Computed values

According to RPBE//rev-vdW-DF2, the AlH(CH₃)₂F* + IrF₅* → Al(CH₃)₂F* + IrHF₅* step on the (110) surface of IrAl with mixed Al/Ir termination (remark: a bond is so stretched that an adsorbate may be little more than its pieces; only an estimate, as no saddle converged) has a reaction barrier referenced to the separately adsorbed reactants of 0.90 eV.
At the RPBE//rev-vdW-DF2 level, the reaction MoCp2* + O* → Mo(Cp)* + cyclo[CH(O)CHCHCHCH]* on Mo(110) (remark: only an estimate, as no saddle converged) shows a reaction barrier referenced to the separately adsorbed reactants of 1.92 eV.
According to optB88-vdW//rev-vdW-DF2, the reaction Me-amd* + NH3* → HMe-amd* + NH2* on Ru(10-15) (HMe-amd: N,N'-dimethylacetamidine, Me-amd: N,N'-dimethylacetamidinate) (remark: the same calculation in rev-vdW-DF2 missed its lab check) has a reaction barrier referenced to the separately adsorbed reactants of 0.88 eV.
According to optB88-vdW//rev-vdW-DF2, CH₃OH* + Cl* → CH₃O* + HCl* over Ir(111) at an Cl precoverage of 7.8 per nm² (supercell area of 1.03 nm²) (remark: the same calculation in rev-vdW-DF2 missed its lab check on clean surfaces' barriers; the layer rearranges into a higher form than its reference, and a lower one may exist; the barrier may be too high, as the path starts above the reactants' lowest state; the search may have missed a lower arrangement of the layer) has a reaction barrier referenced to the separately adsorbed reactants of 1.31 eV and a reverse reaction barrier with respect to separately adsorbed products of 0.33 eV.
At the r2SCAN+rVV10//rev-vdW-DF2 level, the surface reaction CHCO* + O* ⟶ CCO* + OH* on the Cu(111) slab (remark: the same calculation in rev-vdW-DF2 missed its lab check) shows a reaction barrier referenced to the separately adsorbed reactants of 0.54 eV.
At the rev-vdW-DF2 level, the reaction Rh(cod)(Cp)* + O* → Rh(cyclo[CCHCHCHCH])(cod)* + OH* on Rh(111) precovered with 5.1 O per nm² (1.57 nm² cell, cod: 1,5-cyclooctadiene) (remark: this method missed its lab check on clean surfaces' barriers; the barrier may be too high, as the path starts above the reactants' lowest state; a lower path, on which other bonds change too, may exist) shows a reaction barrier referenced to the separately adsorbed reactants of 1.30 eV.
According to RPBE//rev-vdW-DF2, the Ta(CH₃)₃Cl₂ + AlI₂ → Ta(CH₃)₃Cl + AlClI₂ reaction with all species adsorbed on Al-terminated Al₃Ta(110) (remark: an adsorbed state has a lower form, perhaps behind a barrier; only an estimate, as no saddle converged) has a reaction barrier referenced to the separately adsorbed reactants of 0.54 eV.
At the RPBE//rev-vdW-DF2 level, the reaction TiCpCl3* + Al* → TiCpCl2* + AlCl* on Al-terminated γ-TiAl(110) (remark: may include the slab's own magnetism) shows a reaction barrier referenced to the separately adsorbed reactants of 0.30 eV.
At the r2SCAN+rVV10//rev-vdW-DF2 level, the reaction Al(CH3CH(CH2)CH3)2* + TiF4* → Al(CH3CH(CH2)CH3)2F* + TiF3* on Al-terminated Al3Ti(110) (remark: the same calculation in rev-vdW-DF2 missed its lab check; the barrier may be too low, as DFT didn't follow the whole path) shows a reaction barrier referenced to the separately adsorbed reactants of 1.21 eV.
According to RPBE//rev-vdW-DF2, H₂* + O* → OH* + H* on W(110) has a reaction barrier referenced to the separately adsorbed reactants of 1.07 eV.
According to optB88-vdW//rev-vdW-DF2, the conversion of Mo(NH)F* and H* to Mo(NH)* and HF* on the mixed Mo–N termination of β-Mo₂N(001) (remark: the same calculation in rev-vdW-DF2 missed its lab check; the barrier may be far too high, as the path may not begin at the reactant's lowest pose) has a reaction barrier referenced to the separately adsorbed reactants of 2.71 eV.
According to optB88-vdW//rev-vdW-DF2, the surface reaction CH₃CH(C)NCHCNC(CH₂)CH₂* + O* ⟶ CH₃CH(C)NCHCNC(CH)CH₂* + OH* on the Ni(111) slab (remark: the same calculation in rev-vdW-DF2 missed its lab check) has a reaction barrier referenced to the separately adsorbed reactants of 1.81 eV.